Calculated properties

Ru(0001), with a quarter layer of O in hcp hollows (2×2), Cl atom (in Cl3Ti; bonded to Ti, and to Ru of the surface; one of 2 alike) of reacted TiCl4 (split into Cl3Ti (on O and Ru) and Cl (on Ru)), coverage 0.99 per nm² by RPBE ΔSCF on r2SCAN+rVV10 geometries (remark: not checked against measurements; other products may be lower) => Cl 2p3/2 binding energy shift relative to Cl bonded to Ti in gas-phase TiCl4 (work function of the adsorbate-free surface added) -2.63 eV
MIM structure with a monoclinic HfO2(010) dielectric, TiN(001) electrodes and 3.7 × 10¹⁴ cm⁻² of excess O, Hf atom (bonded to 6 O at 2.06 to 2.19 Å; 2.6 Å from the defect's centre; 2.9 Å into the monoclinic HfO2(010) from the electrode's outer plane) at interstitial H (2.2 Å into the monoclinic HfO2(010) from the electrode's outer plane) in a stack by LAK ΔSCF on r2SCAN geometries (remark: atoms' shifts narrowly missed their lab check; one small model of the interface; a final state screened by an electron from the metal, up to 1 eV under the poorly screened one; the oxide's binding energies are probably too high) => Fermi-referenced Hf 4f binding energy of the solid minus the vacuum-referenced value for HfF4 gas -7.96 eV
zinc-blende phase of Al0.67Sc0.33N in which beryllium substitutes for 2.08% of the cations and oxygen for 2.08% of the anions, zero external stress, random alloy modelled by one Al31Sc16BeN47O SQS by r2SCAN+rVV10 => ECN(Al) 4.0, d_mean(Al), bond length 1.907 Å, ECN(Sc) 4.0, d_mean(Sc), bond length 2.072 Å, ECN(Be) 3.0, d_mean(Be), bond length 1.716 Å
SiMe3Cl adsorbed on amorphous HfO2 with 6.7 OH per nm², non-dissociative adsorption, θ = 0.84 nm⁻² by r2SCAN+rVV10 (remark: not checked against measurements; one small patch, and a learned potential made the glass) => Ead (negative values indicate attraction to the surface) -0.86 eV